Task: estimate the PBE0-D3(BJ)/SMD//B3LYP-D4 result for Si(OH)3-GeH3 Si-Ge bond oxidation by peracetic acid (PAA) with HF in water, cluster model of SiGe (3 additional explicit water molecules, 1 M preassociated etchant, stepwise oxidation) (remark: this method missed its lab check).
Answer: Gibbs energy of the reactant complex relative to the separated reactants (25 °C) 10.3 kJ/mol, Gibbs energy of the first transition state relative to the separated reactants (Si-O forms and H transfer, 25 °C) 67.9 kJ/mol, Gibbs energy of the intermediate relative to the separated reactants (adduct, 25 °C) 57.3 kJ/mol, Gibbs energy of the second transition state relative to the separated reactants (Ge-O forms, Si-Ge breaks and O-O breaks, 25 °C) 73.5 kJ/mol and Gibbs energy of the product complex relative to the separated reactants (25 °C) -461.5 kJ/mol

Q: What does HSE06 give for a Si dangling bond (backed by one Ge, one O and one Si) with B in place of the Si near the interface of HfO2/SiO2 on Si0.5Ge0.5(001) strained to Si (0.6 Å into Si0.5Ge0.5 from interface 1 (top (001) face of Si0.5Ge0.5, in contact with SiO2)) (remark: one site in one model; not checked against measurements)?
A: The passivation reaction energy (negative if exothermic) exchanging atoms with α-rhombohedral B and Si (Fermi level at mid-gap of Si0.5Ge0.5) is -0.38 eV.

Task: estimate the DD-RSH-CAM result for a substitutional Re impurity at the Al site in ordered Ga0.5Al0.5Sb in No. 115 (ordered alloy) (remark: a charge may not be stable).
Answer: lowest stable charge -1 e

Q: What does HSE06 ΔSCF on r²SCAN+rVV10 geometries give for a W atom (in Cl3H2NW; bonded to N and 3 Cl, and to 2 O of the surface) of the adsorbed product of the step O-WCl4* + NH3 → O-WCl3(NH2)* + HCl (earlier: WCl5 binds at O-H and loses Cl as HCl) on α-cristobalite SiO2(101) slab with single (Q3) silanols at a coverage of 4.9 nm⁻² (adsorption density 0.61 nm⁻²) (remark: not checked against measurements; the product may have lower forms; about the mean of a spin-split line; less sure for a transition metal in a compound)?
A: The core-level W 4f7/2 binding-energy shift (relative to W bonded to 6 F in gaseous WF6) is -5.54 eV.

Task: estimate the harmonic transition-state theory on RPBE//rev-vdW-DF2 result for the decomposition of SiHI3* into SiI3* and H* over Ni/Si-terminated NiSi(010) (lattice constants ordered b < a < c) (remark: an adsorbate has partly split; no saddle was found on the path; a reactant or product has no intact minimum).
Answer: log10 of the backward rate constant in s⁻¹ (300 °C, per site at unit coverages) 11.6

Task: estimate the r²SCAN on HSE06 geometries result for Li on Zn's site next to Mg on Zn's site in InGaZnO4 in P2/m (Ga and Zn ordered in rows, charge +1, spin 1, about Cs symmetry, nucleus: Ga with 4 O at 1.84 to 1.87 Å, 2.67 Å from the atom with the most spin, mean of 2 alike).
Answer: quadrupole coupling eQVzz/h of ⁶⁹Ga 10.4 MHz and net spin on the atom (in its Voronoi cell) -0.004 electrons

Q: What does r²SCAN-D4//ωB97X-D3(BJ) give for the gas-phase protolysis SnCl4 + HBr → SnBrCl3 + HCl (remark: the same calculation in ωB97M-V missed its lab check on activation energies)?
A: The activation enthalpy at 298 K (from separated reactants, singlet path) is 46.5 kJ/mol.

Q: What does LC-ωPBE-D3(BJ)/SMD//B3LYP-D4 give for the aqueous cleavage of the In-O bond of InF2(H2O)-OIn(OH)2(H2O) (a cluster model of In2O3) by HF2⁻ (3 further explicit waters, etchant at 1 mol/L, a path on which the metal first binds the new group) (remark: this method missed its lab check; the metal has fewer neighbors than in many solids, so may react far more easily than its film; the metal may hold too few waters; ωB97M-V's barriers on metals are below measured ones; forms with a further bridge, which can be much lower, were left out)?
A: The log10 of the Eyring rate per bond in s⁻¹ (25 °C, 1 mol/L of etchant) is 4.4.